DFT results

Crystal  Symmetry  Theory  Remark  Highest Γ-point phonon frequency [cm-1]
Pb2AgCuS2F2  #115  DFT (PBEsol)  without LO-TO splitting  276